Calculated properties

tetragonal Hg₂SeS (#115), (1 0 2) slab
functional: r2SCAN
surface energy: 0.19 J/m2

orthorhombic NbRbTeO₆ (#74), (1 2 1) slab
functional: r2SCAN
remark: perhaps lowered by a distortion
surface energy: 1.03 J/m2

orthorhombic LaTe₂ (#28), (2 1 1) slab
functional: r²SCAN+rVV10
surface energy: 0.58 J/m2

MgGa2GeN4 (I-42m), (110) surface
functional: r2SCAN
surface energy: 1.99 J/m2

tetragonal InLaO (#129), (1 0 0) slab
functional: r²SCAN+rVV10
surface energy: 0.81 J/m2

orthorhombic Mg₃TeSe₂ (#36), (1 1 0) slab
functional: r2SCAN
surface energy: 0.43 J/m2

rhombohedral SnLiI₃ (#148), (112̄3) slab
functional: r2SCAN
surface energy: 0.08 J/m2

BaO3 (Aea2), (100) surface
functional: r²SCAN+rVV10
surface energy: 0.55 J/m2

orthorhombic Ni₅MgB₂ (#71), (1 0 0) slab, non-spin-polarized
functional: r2SCAN
surface energy: 2.11 J/m2

orthorhombic Pd₃S (#63), (1 1 1) slab
functional: r²SCAN+rVV10
surface energy: 1.44 J/m2

monoclinic MoNb₂Ti₃ (#12), (3 0 1̄) slab
functional: r2SCAN
surface energy: 2.22 J/m2

monoclinic WCaSr₂O₆ (#14), (1 1 1̄) slab
functional: r2SCAN
surface energy: 1.13 J/m2